- Ca2NiAsN [P4/mmm, #123]: r2SCAN ω_p 4.64 eV, rms band velocity at the Fermi level 6.15 ×10⁵ m/s, ρλ 14.8 ×10⁻¹⁶ Ω m², plasma frequency along the direction where it is lowest 1.78 eV, largest intraband plasma frequency 7.64 eV, resistivity–mean free path product along the best axis 5.56 ×10⁻¹⁶ Ω m²